| Formula | Space group | Theory | Result |
|---|---|---|---|
| La-Co-Ni compound La$_4$Co$_3$Ni | Pmm2, orthorhombic | DFT-r2SCAN | occupation n_5d per La atom 2.3; occupied La 5d band centre relative to E$_F$ -1.71 eV; occupation n_4f per La atom 0.2; occupied La 4f band centre relative to E$_F$ -1.40 eV; occupation n_3d per Co atom 7.8; occupied Co 3d band centre relative to E$_F$ -2.04 eV |
| W2Cr | Cmcm | DFT-r2SCAN | occupation n_5d per W atom 4.9; occupied W 5d band centre relative to E$_F$ -3.17 eV; occupation n_3d per Cr atom 5.2; occupied Cr 3d band centre relative to E$_F$ -2.32 eV |
| sodium scandium bismuth oxide (Na$_2$Sc$_2$Bi$_2$O) | I4/mmm, tetragonal | DFT-r2SCAN | occupation n_3d per Sc atom 1.6; occupied Sc 3d band centre relative to E$_F$ -2.56 eV; occupation n_6s per Bi atom 1.7; occupied Bi 6s band centre relative to E$_F$ -10.48 eV; occupation n_6p per Bi atom 4.2; occupied Bi 6p band centre relative to E$_F$ -1.81 eV |
| Nb2NiSe4S2 | C2/m | r2SCAN+rVV10 | occupation n_3d per Ni atom 8.7; occupied Ni 3d band centre relative to E$_F$ -2.07 eV; occupation n_4d per Nb atom 4.0; occupation n_4p per Se atom 4.3; occupied Se 4p band centre relative to E$_F$ -3.12 eV; occupation n_3p per S atom 4.4 |
| calcium lanthanum gallium oxide (Ca$_2$LaGaO) | P4/mmm, tetragonal | DFT-r2SCAN | occupation n_4p per Ga atom 3.1; occupied Ga 4p band centre relative to E$_F$ -1.25 eV; occupation n_2p per O atom 5.1; occupied O 2p band centre relative to E$_F$ -5.63 eV |
| Ba$_2$B$_5$O$_9$(OH) | P2$_1$/c, monoclinic | DFT-r2SCAN | occupation n_2p per O atom 5.0; occupied O 2p band centre relative to the VBM -2.84 eV |
| Sc2TeO6 | P42/mnm | DFT-r2SCAN | occupation n_2p per O atom 5.0; occupied O 2p band centre relative to the VBM -2.55 eV |
| Rh-Pt-Ga compound RhPt$_6$Ga | Fmmm, orthorhombic | DFT-r2SCAN | occupation n_4p per Ga atom 2.2; occupied Ga 4p band centre relative to E$_F$ -4.74 eV |
| ZrAs$_2$Te | Pm, monoclinic | r2SCAN+rVV10 | occupation n_5s per Te atom 1.8; occupied Te 5s band centre relative to the VBM -10.96 eV; occupation n_5p per Te atom 4.4; occupied Te 5p band centre relative to the VBM -2.50 eV |
| La$_5$Te$_5$S | C2/m, monoclinic | r2SCAN+rVV10 | occupation n_5d per La atom 2.1; occupation n_4f per La atom 0.2; occupied La 4f band centre relative to E$_F$ -2.41 eV; occupation n_5s per Te atom 1.6; occupied Te 5s band centre relative to E$_F$ -11.62 eV; occupation n_5p per Te atom 4.4 |
| Sc-Ru-Ga compound ScRu$_4$Ga$_3$ | Pmmm, orthorhombic | DFT-r2SCAN | occupation n_3d per Sc atom 1.8; occupied Sc 3d band centre relative to E$_F$ -2.27 eV; occupation n_4d per Ru atom 7.5; occupied Ru 4d band centre relative to E$_F$ -2.04 eV; occupation n_4s per Ga atom 1.0; occupied Ga 4s band centre relative to E$_F$ -7.25 eV |
| AgCrSnSe2S2 | Imm2 | DFT-r2SCAN | occupation n_5p per Sn atom 2.0; occupation n_4p per Se atom 4.6; occupied Se 4p band centre relative to the VBM -2.82 eV; occupation n_3p per S atom 4.7; occupied S 3p band centre relative to the VBM -3.13 eV |